Computed values

Task: estimate the PBE+D3(BJ) result for a neutral Se-on-W antisite (site 1 of 4) in W4SSe7 in P3m1 (36-atom cell).
Answer: average outward breathing displacement of the defect's nearest neighbours 0.126 Å and largest displacement magnitude among host-lattice atoms 0.202 Å

Task: estimate the PBEsol result for a neutral vacant hafnium site in rhombohedral HfZr3N4 in R-3m (32 atoms/cell).
Answer: average outward breathing displacement of the defect's nearest neighbours 0.108 Å and largest displacement magnitude among host-lattice atoms 0.108 Å

Task: estimate the r2SCAN result for a neutral vacant boron site (site 1 of 3) in hP12-WB2 in P6_3/mmc (48 atoms/cell).
Answer: average outward breathing displacement of the defect's nearest neighbours 0.006 Å and largest displacement magnitude among host-lattice atoms 0.066 Å

Task: estimate the PBE result for a neutral nitrogen-on-silicon antisite defect in beta-Si3N4 (28 atoms/cell).
Answer: average outward breathing displacement of the defect's nearest neighbours -0.025 Å and largest displacement magnitude among host-lattice atoms 0.230 Å

Q: What does PBEsol give for a neutral vacant nitrogen site (next to 1 Al) in monoclinic Y2Sc3AlN6 in Cm (36 atoms/cell)?
A: The average outward breathing displacement of the defect's nearest neighbours is 0.077 Å and the largest displacement magnitude among host-lattice atoms is 0.097 Å.

Task: estimate the PBEsol result for a neutral palladium-on-gallium antisite defect in cubic LiPdGa2 in Fm-3m (32 atoms/cell).
Answer: average outward breathing displacement of the defect's nearest neighbours 0.051 Å and largest displacement magnitude among host-lattice atoms 0.117 Å

Q: What does PBE give for a neutral vacant nitrogen site in rocksalt ScN (32 atoms/cell)?
A: The average outward breathing displacement of the defect's nearest neighbours is 0.075 Å and the largest displacement magnitude among host-lattice atoms is 0.075 Å.

Task: estimate the PBEsol result for a neutral vacant copper site (site 2 of 2) in hexagonal Cu6ZnGe in P-6m2 (24 atoms/cell).
Answer: average outward breathing displacement of the defect's nearest neighbours -0.029 Å and largest displacement magnitude among host-lattice atoms 0.099 Å

Task: estimate the LDA result for a neutral silver-on-indium antisite defect in L12 Ag3In in Pm-3m (32 atoms/cell).
Answer: average outward breathing displacement of the defect's nearest neighbours -0.019 Å and largest displacement magnitude among host-lattice atoms 0.019 Å

Q: What does r2SCAN give for a neutral gallium-on-scandium antisite defect in trigonal ScGaN2 in P3m1 (36 atoms/cell)?
A: The average outward breathing displacement of the defect's nearest neighbours is -0.110 Å and the largest displacement magnitude among host-lattice atoms is 0.118 Å.

Task: estimate the r2SCAN result for a neutral indium-on-gallium antisite defect in rhombohedral GaInO3 in R32 (40 atoms/cell).
Answer: average outward breathing displacement of the defect's nearest neighbours 0.117 Å and largest displacement magnitude among host-lattice atoms 0.159 Å

Q: What does PBEsol give for a neutral vacant sulfur site (site 2 of 3) in trigonal Zn2SSe in P3m1 (36 atoms/cell)?
A: The average outward breathing displacement of the defect's nearest neighbours is -0.115 Å and the largest displacement magnitude among host-lattice atoms is 0.654 Å.

Q: What does r2SCAN+rVV10 give for a neutral tin-on-germanium antisite defect in tetragonal SnGeO2 in P4/nmm (32 atoms/cell)?
A: The average outward breathing displacement of the defect's nearest neighbours is 0.074 Å and the largest displacement magnitude among host-lattice atoms is 0.074 Å.

Task: estimate the PBE+D3(BJ) result for a neutral vacant sulfur site (next to 3 Hf) in trigonal HfSnS2Se2 in P3m1 (24 atoms/cell).
Answer: average outward breathing displacement of the defect's nearest neighbours 0.068 Å and largest displacement magnitude among host-lattice atoms 0.073 Å

Task: estimate the PBE result for a neutral silicon-on-germanium antisite defect in orthorhombic GeSiO4 in Cmmm (24 atoms/cell).
Answer: average outward breathing displacement of the defect's nearest neighbours -0.069 Å and largest displacement magnitude among host-lattice atoms 0.088 Å

Task: estimate the PBE result for a neutral vacant sulfur site (next to 1 Hf, 1 Sn and 1 Zr) in monoclinic HfZr2SnS8 in C2/m (24 atoms/cell).
Answer: average outward breathing displacement of the defect's nearest neighbours 0.194 Å and largest displacement magnitude among host-lattice atoms 0.437 Å

Q: What does rev-vdW-DF2 give for a neutral single vacancy (site 1 of 2) in 2H graphite (C) (36 atoms/cell)?
A: The average outward breathing displacement of the defect's nearest neighbours is 0.042 Å and the largest displacement magnitude among host-lattice atoms is 0.042 Å.

Q: What does PBE give for a neutral vacant tungsten site (next to 2 Ge and 8 Si) in orthorhombic W2GeSi3 in Amm2 (36 atoms/cell)?
A: The average outward breathing displacement of the defect's nearest neighbours is -0.055 Å and the largest displacement magnitude among host-lattice atoms is 0.169 Å.

Q: What does PBEsol give for a neutral Ga-on-Hf antisite in Hf3Ti2Ga3 in P63/mcm (32-atom cell)?
A: The average outward breathing displacement of the defect's nearest neighbours is 0.009 Å and the largest displacement magnitude among host-lattice atoms is 0.122 Å.

Q: What does r2SCAN give for a neutral vacant silicon site in beta-cristobalite SiO2 in I-42d (24 atoms/cell)?
A: The average outward breathing displacement of the defect's nearest neighbours is 0.104 Å and the largest displacement magnitude among host-lattice atoms is 0.211 Å.

Task: estimate the PBEsol result for a neutral O vacancy in rock-salt ZnO in Fm-3m (54-atom cell).
Answer: average outward breathing displacement of the defect's nearest neighbours -0.067 Å and largest displacement magnitude among host-lattice atoms 0.067 Å

Q: What does r2SCAN give for a neutral Sb vacancy in BaMn2Sb2 in I4/mmm (25-atom cell)?
A: The average outward breathing displacement of the defect's nearest neighbours is -0.292 Å and the largest displacement magnitude among host-lattice atoms is 0.507 Å.

Task: estimate the PBEsol result for a neutral vacant lithium site (site 2 of 2) in rhombohedral Li2NbBiO6 in R3 (40 atoms/cell).
Answer: average outward breathing displacement of the defect's nearest neighbours 0.110 Å and largest displacement magnitude among host-lattice atoms 0.216 Å

Task: estimate the PBE result for a neutral yttrium-on-zinc antisite defect in tetragonal Y2RhZn in P4/mmm (32 atoms/cell).
Answer: average outward breathing displacement of the defect's nearest neighbours 0.129 Å and largest displacement magnitude among host-lattice atoms 0.133 Å